Crystal, Symmetry, Case, Theory, Remark, Result
the reaction cyclo[CH2CH2CH2CH2CH2]* → cyclo[CH2CH2CH2CH2CH]* + H* on Ir(111), -, -, RPBE//rev-vdW-DF2, not checked against measurements, "energy change of the surface reaction, each species adsorbed on its own 0.25 eV"
gas-phase dissociation CoMe(CO)3 → Co(CO)3 + CH3, -, -, B2GP-PLYP-D3(BJ)//ωB97X-D3(BJ), not checked against measurements; the double hybrid and the other functionals disagree; a ground state's spin is unsure; spin-contaminated, BDE(0 K) 2.89 eV
substitutional Ti on the Ta site in amorphous Ta4N, -, averaged over sites, RPBE on r2SCAN geometries, not checked against measurements; a learned potential made the glass; sites were chosen for an easy hop of the host's atom, "Eb(solute–V_Ta), neighbouring pair, positive for attraction -0.06 eV"
gas-phase reaction GaMe2(NSi2H6) → GaMe2 + NSi2H6, -, NSi2H6: disilylamido, r2SCAN-D4//PBE0-D3(BJ), not checked against measurements, bond dissociation enthalpy (BDE) at 298 K 394.5 kJ mol⁻¹
the gas-phase dissociative ionization e⁻ + MoF5Cl → MoF5⁺ + Cl + 2 e⁻, -, -, r2SCAN-D4//ωB97X-D3(BJ), not checked against measurements, thermochemical threshold Eth(0 K) 12.20 eV
gas-phase reaction BH2N(C(CH3)(NCH(CH3)2))(CH(CH3)2) → CH3CH(CH3)NC(CH3)NC(CH3)CH3 + BH3, -, -, ωB97M-V//PBE0-D3(BJ), not checked against measurements, ΔH_298K of reaction 235.0 kJ mol⁻¹
RuAl, Pm-3m, "Mg_Ru at the (112) APB, fault vector 1/2[11-1], slid laterally off the ideal configuration", RPBE on r2SCAN geometries, not checked against measurements, segregation energy at the site closest to the fault plane (negative = bound) -0.295 eV
non-crystalline In–Ga–Zn oxide with [In]:[Ga]:[Zn] = 2:1:2, -, "O atom (bonded to 1 Ga and 3 Zn; 3.26 Å from the defect) at an O vacancy (charge 0; the missing O was bonded to 1 In, 1 Ga and 1 Zn; nearest metals Ga at 1.6 Å, Zn at 1.6 Å, In at 2.0 Å, In at 3.5 Å and Ga at 3.6 Å)", LAK on r2SCAN geometries, "such values missed their lab check; a learned potential made the glass; the sign means little, as η is near 1", C_Q(¹⁷O) 1.12 MHz
W, Im-3m, nitrogen displaced off-center from the tungsten lattice site, r2SCAN meta-GGA, -, "relaxation volume V_rel calculated with a supercell of 216 lattice sites -3.4 Å³; distance from the point-defect atom to the closest tungsten atom 2.04 Å; off-center displacement of the N defect atom 1.36 Å; Q_Bader(N), defect atom -1.50 e"
"CH3CHCH_ad → CH3CCH_ad + H_ad on δ-Ni2Si (100) (Ni-terminated, axes b < a < c)", -, -, rev-vdW-DF2, -, C-H separation at the saddle point for the dissociating bond 1.72 Å; modulus of the imaginary harmonic frequency of the transition structure on a rigid slab 705 cm^-1; net charge on the adsorbate at the saddle point (Bader partitioning) -1.01 e; zero-point energy correction to the forward activation energy -0.17 eV
reaction Rh(C2H4)2(acac)(g) + 3 NH3(g) → Rh(s) + 2 C2H4(g) + 3 HCN(g) + 2 CO(g) + 13/2 H2(g), -, acac: acetylacetonate, CCSD(T) with measured sublimation enthalpies, -, enthalpy of reaction at 298 K 6.87 eV
bixbyite In2O3, Ia-3, "Mo substitutional on In, energetically preferred configuration in each charge state", HSE06 hybrid DFT, the supercell may bias an open shell's anisotropy; not checked against measurements, "CTL (+3/+2) referenced to the valence band edge, cell volume changed hydrostatically by -1.5% 1.529 eV; CTL (+3/+2) referenced to the valence band edge, cell volume changed hydrostatically by +1.5% 1.648 eV; ε(+3/+2) − E_VBM at -2% (001) biaxial strain, lowest-energy orientation 1.475 eV; ε(+3/+2) − E_VBM at +2% (001) biaxial strain, lowest-energy orientation 1.639 eV; ε(+3/+2) − E_VBM for the lowest-energy orientation under [110] uniaxial stress at -1% strain 1.568 eV; ε(+3/+2) − E_VBM for the lowest-energy orientation under [110] uniaxial stress at +1% strain 1.594 eV"
amorphous In-Ga-Zn oxide (In:Ga:Zn = 4:1:1), -, "In atom (bonded to 6 O at 2.11 to 2.42 Å), defect-free, quenched sample 4", r2SCAN with semicore states, "such values missed their lab check, which had only other elements; a learned potential made the glass", ¹¹⁵In NMR quadrupolar coupling parameter C_Q -104 MHz
the second transition state in the aqueous cleavage of the Ge-Si bond of Ge(SiH3)(OH)2-SiH3 (a cluster model of SiGe) by water (helped by F⁻), -, "3 further explicit waters, etchant at 1 mol/L, associative path; at this point: Ge-Si breaks", ωB97M-V/SMD//B3LYP-D4, -, bond order (Wiberg) of the Ge–Si linkage to the departing fragment 0.21; q_IAO(central Ge) 1.24 e; q_IAO(leaving Si) -0.26 e
"H-terminated Si(100)-(2×1), one H per surface dimer atom", -, "reaction Si-H* + Ru(tmm)(CO)3 → Si-Ru(CO)3(tmm·H)* (Ru(tmm)(CO)3 = tricarbonyl(trimethylenemethane)ruthenium), slab cell with a surface area of 1.18 nm²", HSE06-D3(BJ)//r2SCAN+rVV10, "r2SCAN+rVV10 missed its lab check on barriers; from a constrained structure, not a true saddle", energy barrier with respect to the adsorbed state 1.59 eV; apparent barrier (transition state vs. separated reactants) 1.10 eV
H3PO4-mediated Si–N bond scission in the SiCN model cluster Si(OH)3-NHCH3 in water, -, "3 additional explicit H₂O, etchant at 1 mol L⁻¹, associative reaction path", ωB97M-V/C-PCM//B3LYP-D4, this method missed its lab check; ωB97M-V's Si-N barriers are far below those from measured etch rates, "effective activation Gibbs energy at 25 °C (maximum rise above the lowest preceding minimum, reactants included) 22.9 kJ mol⁻¹; common logarithm of the transition-state theory (TST) rate per bond per second in 1 molar etchant at 25 °C 8.8"
the gas-phase dissociative electron attachment e⁻ + RhOF2 → RhOF⁻ + F, -, -, ωB97M-V//ωB97X-D3(BJ), not checked against measurements, thermochemical threshold Eth(0 K) 0.48 eV
zinc-blende AlAs, F-43m, "Zr substitutional on Al, μi = μi(pure element) for every species", rev-vdW-DF2 with HSE06 band edges, not checked against measurements, defect formation energy E^f for a mid-gap Fermi level 0.94 eV; ground-state defect charge for EF − EV = Eg/2 1 e
amorphous InGaZnO4 (cooled at 270 K/ps), -, "O atom (neighbours Ga at 1.82 Å (which has 4 O), In at 2.11 Å (5 O), In at 2.12 Å (4 O); 2.46 Å from the defect) at an O vacancy holding one H (charge 0; as H on metal; the missing O was bonded to 1 In, 1 Ga and 1 Zn; nearest metals Zn at 1.7 Å, In at 2.1 Å, Ga at 2.5 Å, Zn at 3.2 Å and Zn at 3.5 Å)", LAK on r2SCAN geometries, not checked against measurements; a learned potential made the glass; this form is never the stable one in HSE06, oxygen-17 isotropic hyperfine coupling (HFC) -39.7 MHz; smallest-magnitude ¹⁷O A-tensor principal component -29.4 MHz; ¹⁷O hyperfine tensor eigenvalue of second-largest magnitude -29.6 MHz; ¹⁷O hyperfine coupling Azz (largest-magnitude principal value) -60.1 MHz
"amorphous oxide of indium, gallium and zinc, metal atomic ratio 5:1:6", -, -, r2SCAN meta-GGA, a learned potential made the glass, average coordination number around O atoms 3.77
amorphous organosilicate dielectric (SiCOH) averaging 0.67 methyl groups per silicon atom (simulated as Si27C18O45H54), -, "reaction Si-CH3 + H2S → Si-SH + CH4 of one molecule with one Si-CH3 bond, 1.84 Å bond selected for a low-energy activated complex, first shell of 3 O and 1 C for the attacked Si, 3 H and 1 Si for the leaving C, Si–C–neighbor angles 109°, 112°, 112°", rev-vdW-DF2 on r2SCAN+rVV10 geometries, "barely checked against measurements; the glass is a bond-switching model; probably about 0.2 eV too low, to judge by coupled cluster on molecules", transition-state energy relative to the gas-phase molecule and pristine glass 2.02 eV; ETS − E(lowest state of the molecule beside the bond) 2.25 eV
free pair of neutral iron and gallium atoms, -, "lowest-energy electronic solution found, interaction potential in units of the bare nucleus–nucleus Coulomb energy", scalar-relativistic r2SCAN, not checked against measurements, screening function at r = 0.25 Å 0.183; screening function at r = 0.3 Å 0.143; screening function at r = 0.35 Å 0.114; screening function at r = 0.4 Å 0.0893; screening function at r = 0.45 Å 0.0690; screening function at r = 0.5 Å 0.0541
aqueous [Ge(C2O4)(OH)3(H2O)]⁻, -, "distorted octahedral, singlet, ligand bound by 2 carboxyl O; ligand, in any protonation state: oxalate", ωB97M-V/SMD//B3LYP-D4 with no outer waters, -, energy of the highest occupied molecular orbital -10.225 eV; LUMO energy (may be a diffuse state) 0.671 eV; solvation energy from a continuum solvent model -300.6 kJ mol⁻¹; electric dipole moment μ (centre-of-mass origin) 11.79 D
"Pd in fcc Cu at the Σ = 11 symmetric tilt boundary, GB plane (113), rotation axis [1-10]", -, A = 0.85 nm² per solute, DFT (PBEsol), only its sign in r2SCAN was checked against measurements, "ΔW_sep per solute atom (Rice-Wang), solute at the most stable site of either fracture surface, negative for embrittlement 0.04 eV"